With vdW-DF2, we obtain for LiAgSb2O4 in Pm a hole effective mass (harmonic mean over directions) of 4.015 m0.
Calculations on a Sn(Bi) center in strontium bismuth aluminum oxide SrBi₂Al₂O₇ in #155 (substitution level 1/8) with r²SCAN yield a calculated widest DOS gap near the Fermi level EF of 2.047 eV and a calculated E_gap (HOMO-LUMO) of 1.198 eV.
Calculations on a B(Si) center (site 2 of 4) in C5 Si4 W1 in #156 (substitution level 1/16) with GFN1-xTB (tight binding) yield a mean density of states in a window of roughly ±0.4 eV centred on EF of 0.171 states/eV per atom.
Calculations on BiRhBr6 in C2 with r2SCAN+rVV10 yield a hole effective mass (harmonic mean over directions) of 2.283 m0.
With DFT-LDA, we obtain for a (101̄0)-oriented surface of potassium scandium selenide KScSe₂ in #164 (13.6-Å-thick slab) an EA of 3.5 eV.
Calculations on a S(As) center (next to 4 Ga) in Al3 As2 Ga5 N6 in #156 (substitution level 1/6) with GGA-PBEsol yield a mean density of states in a window of roughly ±0.4 eV centred on EF of 0.099 states/eV per atom.
With r²SCAN, we obtain for Ag2 Ge1 Mg1 S4 (100) in #82 (11.3-Å-thick slab) an EA of 4.6 eV.
Calculations on intermetallic Ti₃Mo₂Pt in #65 with r²SCAN yield a lattice constant a of 4.439 Å, a lattice constant b of 13.34 Å, a c-axis lattice parameter of 6.287 Å, a density ρ of 9.467 g/cm3, an average nearest-neighbour interatomic distance of 2.704 Å and a shortest interatomic contact of 2.688 Å.